PBEsol predicts that Si on the Cu site at the (101)[010] symmetric tilt grain boundary of θ-CuAl2 (1.08 solute atoms/nm²) (remark: not checked against measurements; a lower structure of the clean boundary exists; the solute's site lies off the boundary plane) has a minimum E_seg with respect to an equivalent bulk CuAl2 site (negative if bound) of 0.10 eV.